Calculated properties

NH3* dissociation to NH2* + H* on Cl/Ru(0001) with 6.9 Cl atoms/nm², 1.02 nm² surface supercell
functional: harmonic transition-state theory on rev-vdW-DF2
remark: this method missed its lab check on clean surfaces' barriers
200 °C forward rate constant, log10(k/s⁻¹): -2.4
300 °C forward rate constant, log10(k/s⁻¹): 0.4
400 °C forward rate constant, log10(k/s⁻¹): 2.5
log10 of the reverse rate constant in s⁻¹ at 300 °C, per site at unit coverages: 6.0
log10(sr) at 300 °C, with sr the reactive sticking coefficient without blocking by the layer: -6.8

Ir(Me-amd)(CO)2* → Ir(CH3NC(CH3)NCH2)(CO)2* + H* over Ir(111) at 5.6 preadsorbed CO per nm², 1.61 nm² cell, Me-amd: N,N'-dimethylacetamidinate
functional: harmonic transition-state theory on RPBE//rev-vdW-DF2
remark: may be too fast, as any rise to the separated fragments isn't counted; the reactant is unbound in this method, so this means little
200 °C forward rate constant, log10(k/s⁻¹): -1.9
300 °C forward rate constant, log10(k/s⁻¹): 0.4
400 °C forward rate constant, log10(k/s⁻¹): 2.0

reaction H2* → 2 H* on Ni-terminated δ-Ni2Si(100) (axes b < a < c) precovered with 2.9 PF3 per nm², 1.05 nm² surface supercell
functional: harmonic transition-state theory on RPBE//rev-vdW-DF2
200 °C forward rate constant, log10(k/s⁻¹): 9.4
300 °C forward rate constant, log10(k/s⁻¹): 10.1
400 °C forward rate constant, log10(k/s⁻¹): 10.6
log10 of the reverse rate constant in s⁻¹ at 300 °C, per site at unit coverages: 8.7
log10(sr) at 300 °C, with sr the reactive sticking coefficient without blocking by the layer: -2.8

the reaction CHOH* → CH* + OH* on Al/Cu-terminated θ-CuAl2(101)
functional: harmonic transition-state theory on rev-vdW-DF2
remark: this method missed its lab check on barriers
200 °C forward rate constant, log10(k/s⁻¹): 10.2
300 °C forward rate constant, log10(k/s⁻¹): 10.8
400 °C forward rate constant, log10(k/s⁻¹): 11.2
log10 of the reverse rate constant in s⁻¹ at 300 °C, per site at unit coverages: -2.2

reaction ZrF2* → ZrF* + F* on Al-terminated D023-ZrAl3(110)
functional: harmonic transition-state theory on rev-vdW-DF2
remark: this method missed its lab check on barriers; the saddle has no imaginary mode on a rigid slab
200 °C forward rate constant, log10(k/s⁻¹): 3.3
300 °C forward rate constant, log10(k/s⁻¹): 5.0
400 °C forward rate constant, log10(k/s⁻¹): 6.2
log10 of the reverse rate constant in s⁻¹ at 300 °C, per site at unit coverages: 6.2

the reaction Si2Cl6* → 2 SiCl3* on Si-terminated PtSi(011) (axes b < a < c) precovered with 3.8 CH2CHCH2 per nm², 1.58 nm² cell
functional: harmonic transition-state theory on rev-vdW-DF2
remark: this method missed its lab check on clean surfaces' barriers; the barrier may be too low, as DFT didn't follow the whole path; DFT didn't follow the whole path; may be too fast, as any rise to the separated fragments isn't counted
200 °C forward rate constant, log10(k/s⁻¹): -1.0
300 °C forward rate constant, log10(k/s⁻¹): 1.4
400 °C forward rate constant, log10(k/s⁻¹): 3.1
log10(sr) at 300 °C, with sr the reactive sticking coefficient without blocking by the layer: -10.7

elementary step *AlH3(N(CH3)3) → *AlH3 + *N(CH3)3 on the Al termination of NiAl(100)
functional: harmonic transition-state theory on RPBE//rev-vdW-DF2
200 °C forward rate constant, log10(k/s⁻¹): 6.5
300 °C forward rate constant, log10(k/s⁻¹): 7.9
400 °C forward rate constant, log10(k/s⁻¹): 8.8
log10 of the reverse rate constant in s⁻¹ at 300 °C, per site at unit coverages: 10.5
log10 of the reaction probability per gas-surface collision at 300 °C: 0.0

reaction Ru(C6H6)(chd)* → Ru(chd)* + C6H6* on Al/Ru-terminated RuAl(110), chd: 1,3-cyclohexadiene
functional: harmonic transition-state theory on rev-vdW-DF2
remark: this method missed its lab check on barriers; the path may rise further; only an estimate, as no saddle converged
200 °C forward rate constant, log10(k/s⁻¹): -1.7
300 °C forward rate constant, log10(k/s⁻¹): 0.6
400 °C forward rate constant, log10(k/s⁻¹): 2.3
log10 of the reverse rate constant in s⁻¹ at 300 °C, per site at unit coverages: -17.8
log10 of the reaction probability per gas-surface collision at 300 °C: -7.2

Mo(C6H6)2(a) → Mo(C6H6)(a) + C6H6(a) on Mo(321) precovered with 10.8 × 10¹⁴ NH/cm², 1.67 nm² surface supercell
functional: harmonic transition-state theory on optB88-vdW//rev-vdW-DF2
remark: the same calculation in rev-vdW-DF2 missed its lab check on clean surfaces' barriers; an adsorbed state may be short-lived; it may split as it lands; a lower path may have been missed; may be too fast, as any rise to the separated fragments isn't counted
200 °C forward rate constant, log10(k/s⁻¹): 1.2
300 °C forward rate constant, log10(k/s⁻¹): 3.1
400 °C forward rate constant, log10(k/s⁻¹): 4.4

formation of Ni(CH2CHCH2)(CH2CHCH)* and H* from Ni(CH2CHCH2)2* on the Ni/Si-terminated NiSi(111) slab with N(CH3)2 preadsorbed at a surface density of 2.6 nm⁻², 1.16 nm² surface supercell
functional: harmonic transition-state theory on r²SCAN+rVV10//rev-vdW-DF2
remark: the same calculation in rev-vdW-DF2 missed its lab check on clean surfaces' barriers; the layer rearranges into a higher form than its reference, and a lower one may exist; may be too fast, as any rise to the separated fragments isn't counted
200 °C forward rate constant, log10(k/s⁻¹): 6.3
300 °C forward rate constant, log10(k/s⁻¹): 7.3
400 °C forward rate constant, log10(k/s⁻¹): 8.0

nitrogen loss from adsorbed HfNF2 (HfNF2* → HfF2* + N*) on the Hf/N-terminated HfN(100) slab
functional: harmonic transition-state theory on rev-vdW-DF2
remark: this method missed its lab check on barriers; the saddle has no imaginary mode on a rigid slab; a much lower path may exist
200 °C forward rate constant, log10(k/s⁻¹): -17.3
300 °C forward rate constant, log10(k/s⁻¹): -11.9
400 °C forward rate constant, log10(k/s⁻¹): -8.2
log10 of the reverse rate constant in s⁻¹ at 300 °C, per site at unit coverages: 7.6

reaction Al(EtCp)I* → Al(EtCp)* + I* on Al-terminated Ni2Al3(10-11)
functional: harmonic transition-state theory on r²SCAN+rVV10//rev-vdW-DF2
remark: the same calculation in rev-vdW-DF2 missed its lab check on barriers
200 °C forward rate constant, log10(k/s⁻¹): 11.6
300 °C forward rate constant, log10(k/s⁻¹): 11.7
400 °C forward rate constant, log10(k/s⁻¹): 11.7
log10 of the reverse rate constant in s⁻¹ at 300 °C, per site at unit coverages: 8.3

the reaction Mo(PF3)5* → Mo(PF3)4* + PF3* on Mo/Si-terminated tetragonal MoSi2(110)
functional: harmonic transition-state theory on rev-vdW-DF2
remark: this method missed its lab check on barriers; only an estimate, as no saddle converged
200 °C forward rate constant, log10(k/s⁻¹): 11.7
300 °C forward rate constant, log10(k/s⁻¹): 11.8
400 °C forward rate constant, log10(k/s⁻¹): 11.9
log10 of the reverse rate constant in s⁻¹ at 300 °C, per site at unit coverages: -7.8

the reaction H2O* → OH* + H* on Si-terminated HfSi(210) (axes b < c < a)
functional: harmonic transition-state theory on rev-vdW-DF2
remark: this method missed its lab check on barriers
200 °C forward rate constant, log10(k/s⁻¹): 8.2
300 °C forward rate constant, log10(k/s⁻¹): 8.9
400 °C forward rate constant, log10(k/s⁻¹): 9.4
log10 of the reverse rate constant in s⁻¹ at 300 °C, per site at unit coverages: 3.0
log10 of the reaction probability per gas-surface collision at 300 °C: 0.0

fragmentation of surface-bound Co(CO)3(NO) into Co(CO)2(NO) and CO adsorbates on Si-terminated CoSi2(111) after preadsorption of 5.4 × 10¹⁴ I atoms/cm², 1.12 nm² surface supercell
functional: harmonic transition-state theory on optB88-vdW//rev-vdW-DF2
remark: the same calculation in rev-vdW-DF2 missed its lab check on clean surfaces' barriers; DFT didn't follow the whole path; may be too fast, as any rise to the separated fragments isn't counted
200 °C forward rate constant, log10(k/s⁻¹): 1.8
300 °C forward rate constant, log10(k/s⁻¹): 3.2
400 °C forward rate constant, log10(k/s⁻¹): 4.2
log10(sr) at 300 °C, with sr the reactive sticking coefficient without blocking by the layer: -9.9

reaction Rh(MeCp)(chd)* + O* → Rh(chd)* + cyclo[C(CH3)(O)CHCHCHCH]* on Rh(211) precovered with 7.9 O per nm², 1.78 nm² cell, chd: 1,3-cyclohexadiene
functional: harmonic transition-state theory on r²SCAN+rVV10//rev-vdW-DF2
remark: the same calculation in rev-vdW-DF2 missed its lab check on clean surfaces' barriers; the layer rearranges into a higher form than its reference, and a lower one may exist; an adsorbate's ring lies on the surface, and has nearly left its metal; the barrier may be too high, as the path starts above the reactants' lowest state; the barrier may be too low, as DFT didn't follow the whole path; DFT didn't follow the whole path; the slab's lower magnetic state isn't used; may be too fast, as any rise to the separated fragments isn't counted
log10(kf/s⁻¹) at 200 °C, per site at unit coverages: -9.7
log10(kf/s⁻¹) at 300 °C, per site at unit coverages: -5.8
log10(kf/s⁻¹) at 400 °C, per site at unit coverages: -3.1

CHOH* dissociation into CH* + OH* on ScSi(010) with a mixed Sc/Si termination (c < a < b)
functional: harmonic transition-state theory on RPBE//rev-vdW-DF2
200 °C forward rate constant, log10(k/s⁻¹): 12.4
300 °C forward rate constant, log10(k/s⁻¹): 12.5
400 °C forward rate constant, log10(k/s⁻¹): 12.7
log10 of the reverse rate constant in s⁻¹ at 300 °C, per site at unit coverages: -7.1

the reaction Al(iPr-amd)(CH3)2* → Al(iPr-amd)(CH3)* + CH3* on Al/Cu-terminated η2-CuAl(001) (axes b < c < a), iPr-amd: N,N'-diisopropylacetamidinate
functional: harmonic transition-state theory on r²SCAN+rVV10//rev-vdW-DF2
remark: the same calculation in rev-vdW-DF2 missed its lab check on barriers
200 °C forward rate constant, log10(k/s⁻¹): 13.0
300 °C forward rate constant, log10(k/s⁻¹): 13.1
400 °C forward rate constant, log10(k/s⁻¹): 13.1
log10 of the reverse rate constant in s⁻¹ at 300 °C, per site at unit coverages: 3.7
log10 of the reaction probability per gas-surface collision at 300 °C: 0.0

the reaction Ti(N(CH3)2)3(Cp)* → Ti(cyclo[CCHCHCHCH])(N(CH3)2)3* + H* on Si-terminated C54-TiSi2(111) precovered with 8.8 Cl per nm², 1.82 nm² cell
functional: harmonic transition-state theory on RPBE//rev-vdW-DF2
remark: the surface itself rearranges; the layer rearranges into a lower form than its reference; an adsorbed state may be short-lived; counts from the reactant's rearranged layer; the top may be too high, as its layer is in a higher form than the reactant's; may include a further rebuilding of the surface; may be too fast, as any rise to the separated fragments isn't counted; the reactant is unbound in this method, so this means little
200 °C forward rate constant, log10(k/s⁻¹): -20.7
300 °C forward rate constant, log10(k/s⁻¹): -14.6
400 °C forward rate constant, log10(k/s⁻¹): -10.3

Ti(N(CH3)2)3* → Ti(N(CH3)2)2* + N(CH3)2* step on a Ti5Si3(0001) slab with Si/Ti termination
functional: harmonic transition-state theory on optB88-vdW//rev-vdW-DF2
remark: the same calculation in rev-vdW-DF2 missed its lab check on barriers; the program warned about an electronic state
200 °C forward rate constant, log10(k/s⁻¹): 9.6
300 °C forward rate constant, log10(k/s⁻¹): 10.3
400 °C forward rate constant, log10(k/s⁻¹): 10.8
log10 of the reverse rate constant in s⁻¹ at 300 °C, per site at unit coverages: 7.5

PtO(CH2CHCH2)* → Pt(CH2CHCH2)* + O* on Pt(111)
functional: harmonic transition-state theory on RPBE//rev-vdW-DF2
200 °C forward rate constant, log10(k/s⁻¹): 12.4
300 °C forward rate constant, log10(k/s⁻¹): 12.5
400 °C forward rate constant, log10(k/s⁻¹): 12.5
log10 of the reverse rate constant in s⁻¹ at 300 °C, per site at unit coverages: 8.4

formation of SiCl* and H* from SiHCl* on the Co/Si-terminated CoSi(100) slab at an initial coverage of 13.7 Si* per nm², 1.17 nm² surface supercell
functional: harmonic transition-state theory on r²SCAN+rVV10//rev-vdW-DF2
remark: the same calculation in rev-vdW-DF2 missed its lab check on clean surfaces' barriers; the surface itself rearranges; the slab's lower magnetic state isn't used
200 °C forward rate constant, log10(k/s⁻¹): 8.0
300 °C forward rate constant, log10(k/s⁻¹): 8.9
400 °C forward rate constant, log10(k/s⁻¹): 9.5
log10 of the reverse rate constant in s⁻¹ at 300 °C, per site at unit coverages: 3.1

formation of AlCl2* and Cl* from AlCl3* on the Al/Rh-terminated RhAl(110) slab with CH2CHCH2 preadsorbed at a surface density of 3.0 nm⁻², 1.01 nm² surface supercell
functional: harmonic transition-state theory on r²SCAN+rVV10//rev-vdW-DF2
remark: the same calculation in rev-vdW-DF2 missed its lab check on clean surfaces' barriers; may be too fast, as any rise to the separated fragments isn't counted
200 °C forward rate constant, log10(k/s⁻¹): 5.3
300 °C forward rate constant, log10(k/s⁻¹): 6.6
400 °C forward rate constant, log10(k/s⁻¹): 7.6
log10(sr) at 300 °C, with sr the reactive sticking coefficient without blocking by the layer: 0.0